Formula  Space group  System  Method  Result
In4P3Sb  P1  Ge substituting for Sb, 1 in 4  r2SCAN meta-GGA  lattice parameter a 4.211 angstrom; b 7.427 angstrom; lattice constant c 7.450 angstrom; ⟨d⟩ from the doped site to its 4 NNs 2.607 angstrom; ΔV/V (per-atom volumes) -1.376 %
intermetallic CaLa2Ru  C2/m, #12  -  r2SCAN meta-GGA  lattice parameter a 12.96 angstrom; b 3.981 angstrom; lattice constant c 10.01 angstrom; crystal density 5.389 g/cm³; average nearest-neighbor distance 2.887 angstrom; β angle of the conventional unit cell 90.23 °
titanium nickel silicide (Ti2Ni3Si4)  P2_1/c, #14  -  r2SCAN meta-GGA  lattice parameter a 7.133 angstrom; b 6.654 angstrom; lattice constant c 5.029 angstrom
Ga3N2P  Cm, #8  carbon-on-nitrogen substitution (site 3 of 4), 1/12 substitution  r2SCAN meta-GGA  lattice parameter a 12.82 angstrom; b 3.342 angstrom; lattice constant c 8.101 angstrom; ⟨d⟩ from the doped site to its 4 NNs 1.959 angstrom; ΔV/V (per-atom volumes) 0.239 %
intermetallic TiV5Sn2  P-4m2, #115  aluminum-on-tin substitution, 1/8 substitution  r2SCAN meta-GGA  lattice parameter a 4.998 angstrom; lattice constant c 4.903 angstrom; ⟨d⟩ from the doped site to its 12 NNs 2.690 angstrom; ΔV/V (per-atom volumes) -0.982 %
Sn3GeSi6  Cm, #8  -  r2SCAN meta-GGA  lattice parameter a 13.61 angstrom; b 4.086 angstrom; lattice constant c 10.05 angstrom
HfZr4CN4  I4mm, #107  oxygen-on-nitrogen substitution (site 2 of 4), 1/20 substitution  r2SCAN meta-GGA  lattice parameter a 3.251 angstrom; lattice constant c 23.03 angstrom; ⟨d⟩ from the doped site to its 6 NNs 2.368 angstrom; ΔV/V (per-atom volumes) 0.021 %
barium lanthanum tantalum oxide (Ba2LaTaO6)  C2/m, #12  -  r2SCAN meta-GGA  lattice parameter a 10.53 angstrom; b 6.094 angstrom; lattice constant c 6.169 angstrom
CdZn5S4Se2  Pm  -  r2SCAN meta-GGA  lattice parameter a 6.808 angstrom; b 3.924 angstrom; lattice constant c 9.656 angstrom
thallium tantalum fluoride (TlTaF6)  Fm-3m, #225  hafnium-on-tantalum substitution, 1/4 substitution  DFT (PBEsol)  lattice parameter a 9.035 angstrom; ⟨d⟩ from the doped site to its 6 NNs 2.003 angstrom; ΔV/V (per-atom volumes) -11.38 %
intermetallic ScRuGa5  P4/mmm, #123  -  r2SCAN meta-GGA  lattice parameter a 4.210 angstrom; lattice constant c 6.659 angstrom
1:2 ordered perovskite barium magnesium tantalate  -  hafnium-on-tantalum substitution, 1/6 substitution  r2SCAN meta-GGA  lattice parameter a 5.798 angstrom; lattice constant c 7.128 angstrom; ⟨d⟩ from the doped site to its 6 NNs 2.084 angstrom; ΔV/V (per-atom volumes) 0.963 %